r2SCAN+rVV10 predicts that cubic Cs3Sn4Br12 (Im-3m, No. 229) has an interband ε2 (0.5 eV) of 0.18, an interband ε2 (0.75 eV) of 0.08, an interband ε2 (1 eV) of 0.04, an interband ε2 (1.25 eV) of 0.03, an interband ε2 (1.5 eV) of 0.01 and an interband ε2 (2 eV) of 0.27.
DFT (r2SCAN) predicts that YMg9Pd3 (C2/m) has a permittivity at 633 nm (ε1) of -12 and a permittivity at 633 nm (ε2) of 10.